Computed values

When NbCr2C2 (R-3m, no. 166) is calculated with SevenNet-l3i5 (machine-learned potential), the lowest optical phonon at the zone centre (negative if imaginary) is 142.9 cm⁻¹.
We ran PET-OMat-S (machine-learned potential) on Ti3MoCu2 (P4/mmm) (remark: without LO-TO splitting) and found that its highest zone-center phonon frequency is 271 cm⁻¹.